Task: estimate the optB88-vdW result for Mo2Re2S5Se3 [Pm].
Answer: N(E) within ~0.4 eV of EF 0.434 states/eV per atom

Q: What does PBE+D3(BJ) give for Ta₃WS₈ [Imm2, #44]?
A: The N(E) within ~0.4 eV of EF is 0.504 states/eV per atom.

Task: estimate the r2SCAN result for PtNi₇Ge₂Si₆ [Pm, #6] ((010) in-plane biaxial strain of +2.4%).
Answer: N(E) within ~0.4 eV of EF 0.294 states/eV per atom

Task: estimate the PBEsol result for CoNi4Si10 [I4/m] (+3% shear strain between [001] and [100]).
Answer: N(E) within ~0.4 eV of EF 0.237 states/eV per atom, E_strain 4.165 meV atom⁻¹ and shear stress τ 3.276 GPa

Task: estimate the SCAN result for β-pyrochlore KOs₂O₆.
Answer: N(E) within ~0.4 eV of EF 0.560 states/eV per atom

Q: What does PBE give for simple cubic Bi [Pm-3m]?
A: The N(E) within ~0.4 eV of EF is 0.638 states/eV per atom and the total energy with respect to the C2/m structure is 3.44 meV atom⁻¹.

Task: estimate the r2SCAN result for tantalum metal (Ta) [I4/mmm, #139].
Answer: N(E) within ~0.4 eV of EF 1.082 states/eV per atom

Task: estimate the LDA result for W₃AlC₂ [P6₃/mmc, #194] (sheared by +1.12% between the [112̄0] and [0001] axes).
Answer: N(E) within ~0.4 eV of EF 0.650 states/eV per atom